Simulation summary

With HSE06, on r2SCAN+rVV10's cells, we obtain for K$_{2}$LiNaNb$_{4}$O$_{8}$ (P$\bar{3}$m1, no. 164) a ΔE$_{g}$ (HSE06) at 1% in-plane tensile strain of -251 meV. With HSE06, on r2SCAN+rVV10's cells, we obtain for KNbO$_{2}$ (P6$_{3}$/mmc, no. 194) a ΔE$_{g}$ (HSE06) at 1% in-plane tensile strain of -236 meV.